Simulation summary

PBEsol+DMFT predicts that a neutral F vacancy (V$_\text{F}$) (site 2 of 3) in RhAgF$_5$ [C2/c] (28 atoms/cell) has a maximum long-time d-shell magnetic moment in the paramagnetic phase of 0.037 μ_B and a largest instantaneous d-electron local moment of 0.885 μ_B. PBEsol+DMFT gives a neutral Sc-on-Co antisite in ScCoNiGa [F-43m] (32-atom cell) a maximum long-time d-shell magnetic moment in the paramagnetic phase of 0.597 μ_B and a largest instantaneous d-electron local moment of 1.474 μ_B. PBEsol+DMFT gives Sn substituting for Al in Co2FeAl [Fm-3m] (1 in 8) a maximum long-time d-shell magnetic moment in the paramagnetic phase of 2.584 μ_B and a largest instantaneous d-electron local moment of 2.787 μ_B. PBEsol+DMFT predicts that Ga$_2$CoTaZr$_5$ [Ama2] (long dopant–dopant distance) has a maximum long-time d-shell magnetic moment in the paramagnetic phase of 0.090 μ_B and a largest instantaneous d-electron local moment of 1.448 μ_B. PBEsol+DMFT predicts that AgTi$_2$ [I4/mmm] has a maximum long-time d-shell magnetic moment in the paramagnetic phase of 0.110 μ_B and a largest instantaneous d-electron local moment of 1.681 μ_B. PBEsol+DMFT predicts that a Ni-for-Co substitution (Ni$_\text{Co}$) in Pt$_3$Co [Pm$\bar{3}$m] (1/8 substitution) has a maximum long-time d-shell magnetic moment in the paramagnetic phase of 1.664 μ_B and a largest instantaneous d-electron local moment of 1.930 μ_B. PBEsol+DMFT gives Co2Ni3Pt5Cu6 [P1] a maximum long-time d-shell magnetic moment in the paramagnetic phase of 1.311 μ_B, a largest instantaneous d-electron local moment of 1.777 μ_B and a quasiparticle mass enhancement 1/Z of 2.303. PBEsol+DMFT predicts that Ru$_2$LaSiP [Fmm2] has a maximum long-time d-shell magnetic moment in the paramagnetic phase of 0.037 μ_B, a largest instantaneous d-electron local moment of 1.440 μ_B and a quasiparticle mass enhancement 1/Z of 1.066.